DFT results

| Compound | Space group | Case | Theory | Remark | Result |
|---|---|---|---|---|---|
| monoclinic Au5Sn | C2/m, no. 12 | - | DFT-r2SCAN | doubtful | refractive index at a wavelength of 589 nm 1.494 |
| hexagonal Ba3Sr2Sb3 | P63/mcm, no. 193 | calcium-on-strontium substitution (CaSr), sublattice concentration 1/12 | SOGGA11 | - | N(E) within ~0.4 eV of EF 0.482 states/eV per atom |